Relaxed structures from a DFT study of Si on Ga's site next to Zn on Ga's site in InGaAs2 (P-4m2); In and Ga in alternate (001) planes (the real alloy is mostly random)

They can include metastable forms, forms that only their symmetry keeps from distorting, and reference structures, such as a clean host or a free molecule. Many lattices were held, and may come from another functional. Learned potentials proposed many of the starting structures, and made any amorphous part.

A supercell with the defect (32 As, 14 Ga, 16 In, 1 Si and 1 Zn atoms), relaxed in r2SCAN:
64
Lattice="8.306 -8.306 0 8.306 8.306 0 0 0 11.8449" pbc="T T T"
In 8.305 -8.293 0
In 8.278 -4.125 0.019
In 12.477 -4.103 0.021
In 4.18 0.038 0
In 8.278 0 0.019
In 12.477 -0.021 0.012
As 8.317 -6.219 1.598
As 4.197 -2.071 1.62
As 12.442 -2.061 1.622
As 4.143 2.096 1.601
As 8.316 2.085 1.599
As 12.449 2.077 1.592
As 8.334 6.238 1.597
As 8.23 -2.064 1.66
Si 6.219 -2.086 2.932
Ga 6.229 2.059 2.93
Ga 14.534 2.072 2.926
Ga 6.224 6.221 2.926
Zn 10.375 -2.093 2.998
Ga 2.076 2.073 2.994
Ga 10.385 2.055 2.988
Ga 10.388 6.216 2.996
As 10.387 -4.169 4.311
As 6.231 -4.093 4.287
As 6.231 -0.086 4.289
As 2.076 -0.017 4.328
As 10.389 -0.016 4.302
As 14.537 0.004 4.319
As 6.228 4.131 4.319
As 10.38 4.139 4.325
In 8.301 -8.291 5.926
In 12.439 -4.151 5.908
In 4.141 -4.128 5.924
In 8.349 -4.129 5.91
In 4.142 -0.003 5.929
In 8.354 0 5.906
In 12.44 0.014 5.903
In 8.299 4.163 5.924
As 8.3 -6.211 7.515
As 4.153 -2.07 7.53
As 8.311 -2.067 7.521
As 12.456 -2.069 7.509
As 4.16 2.084 7.521
As 8.298 2.075 7.511
As 12.467 2.082 7.508
As 8.304 6.238 7.52
Ga 10.38 -6.23 8.895
Ga 6.236 -2.09 8.88
Ga 10.388 -2.087 8.891
Ga 6.233 2.072 8.879
Ga 10.384 2.053 8.884
Ga 14.534 2.059 8.874
Ga 6.222 6.218 8.877
Ga 10.377 6.219 8.888
As 6.234 -4.171 10.23
As 6.235 -0.009 10.232
As 14.539 -0.01 10.239
As 6.228 4.14 10.241
As 10.381 -4.151 10.277
As 2.085 -0.015 10.257
As 10.379 -0.021 10.271
As 10.385 4.142 10.251
In 4.173 -4.164 11.836
In 8.301 4.164 11.844

A supercell with the defect (32 As, 14 Ga, 16 In, 1 Si and 1 Zn atoms), relaxed in HSE06:
64
Lattice="8.306 -8.306 0 8.306 8.306 0 0 0 11.8449" pbc="T T T"
In 8.304 -8.296 0.001
In 8.277 -4.13 0.018
In 12.479 -4.105 0.018
In 4.179 0.038 0
In 8.275 0 0.019
In 12.475 -0.022 0.01
As 8.318 -6.221 1.595
As 4.2 -2.07 1.62
As 12.451 -2.061 1.613
As 4.143 2.095 1.598
As 8.317 2.084 1.596
As 12.448 2.077 1.588
As 8.337 6.234 1.592
As 8.219 -2.066 1.653
Si 6.215 -2.086 2.932
Ga 6.229 2.059 2.929
Ga 14.534 2.074 2.924
Ga 6.229 6.222 2.927
Zn 10.374 -2.094 2.992
Ga 2.076 2.07 2.996
Ga 10.385 2.058 2.99
Ga 10.389 6.217 2.997
As 10.388 -4.174 4.319
As 6.23 -4.088 4.287
As 6.23 -0.087 4.29
As 2.074 -0.017 4.334
As 10.388 -0.009 4.309
As 14.537 0.006 4.323
As 6.229 4.132 4.323
As 10.38 4.142 4.332
In 8.3 -8.291 5.928
In 12.441 -4.154 5.909
In 4.142 -4.127 5.924
In 8.348 -4.128 5.907
In 4.143 -0.006 5.927
In 8.352 -0.002 5.905
In 12.439 0.015 5.904
In 8.299 4.161 5.925
As 8.299 -6.21 7.511
As 4.153 -2.07 7.528
As 8.311 -2.067 7.517
As 12.456 -2.069 7.505
As 4.161 2.081 7.516
As 8.297 2.074 7.508
As 12.468 2.083 7.506
As 8.305 6.238 7.517
Ga 10.38 -6.229 8.893
Ga 6.236 -2.089 8.88
Ga 10.388 -2.087 8.889
Ga 6.232 2.071 8.879
Ga 10.384 2.054 8.884
Ga 14.535 2.06 8.876
Ga 6.223 6.219 8.878
Ga 10.377 6.22 8.889
As 6.233 -4.169 10.236
As 6.233 -0.007 10.237
As 14.538 -0.008 10.243
As 6.23 4.14 10.244
As 10.38 -4.15 10.281
As 2.084 -0.013 10.262
As 10.376 -0.02 10.275
As 10.387 4.144 10.256
In 4.174 -4.164 11.838
In 8.303 4.16 11.842

A supercell with the defect (32 As, 14 Ga, 16 In, 1 Si and 1 Zn atoms), relaxed in PBEsol:
64
Lattice="8.306 -8.306 0 8.306 8.306 0 0 0 11.8449" pbc="T T T"
In 8.304 -8.292 0.001
In 8.277 -4.122 0.018
In 12.476 -4.098 0.022
In 4.18 0.042 0.002
In 8.277 0.003 0.019
In 12.475 -0.021 0.01
As 8.319 -6.216 1.596
As 4.194 -2.069 1.617
As 12.435 -2.056 1.629
As 4.142 2.102 1.603
As 8.317 2.088 1.599
As 12.447 2.077 1.591
As 8.334 6.238 1.596
As 8.245 -2.06 1.661
Si 6.221 -2.089 2.932
Ga 6.229 2.056 2.93
Ga 14.535 2.068 2.922
Ga 6.225 6.218 2.925
Zn 10.373 -2.1 2.993
Ga 10.385 2.049 2.988
Ga 2.075 2.071 2.996
Ga 10.389 6.213 2.997
As 10.388 -4.163 4.309
As 6.232 -4.102 4.288
As 6.232 -0.082 4.292
As 2.075 -0.018 4.329
As 10.387 -0.028 4.297
As 14.536 0.001 4.319
As 6.228 4.131 4.319
As 10.379 4.134 4.327
In 8.301 -8.29 5.925
In 4.142 -4.124 5.922
In 8.348 -4.126 5.909
In 12.44 -4.148 5.908
In 4.143 0 5.928
In 8.354 0.001 5.905
In 12.437 0.017 5.9
In 8.3 4.165 5.925
As 8.3 -6.209 7.514
As 4.153 -2.067 7.53
As 8.311 -2.064 7.521
As 12.456 -2.065 7.508
As 4.159 2.088 7.521
As 8.297 2.077 7.512
As 12.467 2.083 7.505
As 8.305 6.241 7.521
Ga 6.236 -2.092 8.88
Ga 10.389 -2.09 8.889
Ga 2.073 2.074 8.895
Ga 6.232 2.07 8.88
Ga 10.385 2.05 8.882
Ga 14.534 2.056 8.873
Ga 6.223 6.215 8.877
Ga 10.378 6.217 8.888
As 6.234 -4.173 10.23
As 6.234 -0.01 10.233
As 14.538 -0.012 10.24
As 6.227 4.139 10.243
As 10.381 -4.152 10.278
As 2.085 -0.016 10.259
As 10.378 -0.023 10.271
As 10.386 4.14 10.251
In 4.173 -4.163 11.836
In 8.302 4.165 11.842

A supercell with the defect (32 As, 14 Ga, 16 In, 1 Si and 1 Zn atoms), relaxed in RPBE:
64
Lattice="8.306 -8.306 0 8.306 8.306 0 0 0 11.8449" pbc="T T T"
In 8.306 -8.29 0.002
In 8.276 -4.114 0.022
In 12.478 -4.095 0.021
In 4.181 0.043 0.003
In 8.276 0.002 0.021
In 12.478 -0.021 0.007
As 8.319 -6.214 1.597
As 4.2 -2.068 1.622
As 12.437 -2.055 1.629
As 4.14 2.103 1.603
As 8.316 2.088 1.6
As 12.447 2.078 1.59
As 8.338 6.238 1.597
As 8.229 -2.058 1.67
Si 6.214 -2.09 2.935
Ga 6.228 2.051 2.932
Ga 14.534 2.072 2.923
Ga 6.228 6.218 2.925
Zn 10.37 -2.1 2.989
Ga 2.075 2.067 2.996
Ga 10.385 2.051 2.987
Ga 10.393 6.211 2.997
As 10.389 -4.167 4.306
As 6.231 -4.094 4.284
As 6.23 -0.092 4.288
As 2.075 -0.02 4.329
As 10.389 -0.026 4.294
As 14.537 0.002 4.317
As 6.229 4.129 4.317
As 10.38 4.133 4.326
In 8.3 -8.288 5.926
In 4.144 -4.124 5.923
In 8.349 -4.123 5.905
In 12.441 -4.146 5.908
In 4.144 0.003 5.928
In 8.353 0.002 5.901
In 12.437 0.019 5.9
In 8.299 4.166 5.925
As 8.302 -6.206 7.513
As 4.153 -2.066 7.531
As 8.309 -2.063 7.52
As 12.456 -2.064 7.509
As 4.158 2.089 7.522
As 8.298 2.075 7.511
As 12.467 2.084 7.508
As 8.305 6.241 7.521
Ga 6.235 -2.094 8.879
Ga 10.387 -2.092 8.888
Ga 10.384 2.047 8.884
Ga 2.072 2.073 8.896
Ga 6.232 2.067 8.879
Ga 14.536 2.054 8.873
Ga 6.223 6.213 8.877
Ga 10.378 6.216 8.889
As 6.236 -4.175 10.229
As 6.234 -0.013 10.231
As 14.541 -0.014 10.237
As 6.228 4.136 10.241
As 10.38 -4.153 10.279
As 2.086 -0.018 10.258
As 10.376 -0.026 10.272
As 10.387 4.138 10.25
In 4.174 -4.16 11.837
In 8.302 4.166 11.842
